DFT results

| formula | case | method | calculated lowest direct bandgap [eV] | strain energy Es [meV per atom] | direction-averaged in-plane stress σip (positive for tension) [GPa] |
|---|---|---|---|---|---|
| half-Heusler ZrCoAs | -1.2% biaxial strain in the (001) plane | HSE06 | 2.804 | 5.384 | -4.372 |